First-principles data

Task: estimate the PBE result for a neutral lanthanum self-interstitial in LaFeSi (P4/nmm) (24-atom supercell).
Answer: DOS within ~0.4 eV of E_F 0.718 states/eV per atom

Task: estimate the r2SCAN result for a substitutional silicon impurity at the carbon site in rock-salt NbC (x_Si = 25%).
Answer: DOS within ~0.4 eV of E_F 0.425 states/eV per atom

Task: estimate the PBEsol result for SrFe2As2 (I4/mmm).
Answer: DOS within ~0.4 eV of E_F 0.756 states/eV per atom

Task: estimate the PBEsol result for Al2Cd (I4/mmm).
Answer: DOS within ~0.4 eV of E_F 0.408 states/eV per atom